First-principles data

DFT-PBE predicts that trigonal C1 Pb2 Sn1 [P3m1] has a ΔHf of 0.8 eV atom⁻¹.
MACE-MPA-0 (machine-learned potential) gives BaNi2AsP [Cmme] (2 + 2 superlattice) a ΔHf of -0.7 eV atom⁻¹.